First-principles data

Compound	Symmetry	Method	Calculated band gap [eV]
Si2P3H	Cc	HSE06	1.98